With r2SCAN+D3(BJ), we obtain for gamma-indium(II) selenide a cell volume per atom of 29.6 Å^3/atom.
Calculations on monoclinic CrCuTe4 (P2/m, No. 10) (+3% biaxial strain in the (100) plane, other dimensions held) with LDA yield a calculated E_gap of 0.00 eV.
Calculations on monoclinic Cl4CsK2Tl (P2/m, No. 10) (+2.4% biaxial strain in the (001) plane, other dimensions held) with PBEsol yield an elastic strain energy of 4.378 meV per atom and an average in-plane stress (tensile positive) of 0.834 GPa.
With r²SCAN, we obtain for cubic AlCr3 (Fm-3m, No. 225) (on the lattice of Co3Al) (remark: doubtful) a frequency of the lowest Γ-point optical mode (negative values denote imaginary frequencies) of 284.8 1/cm.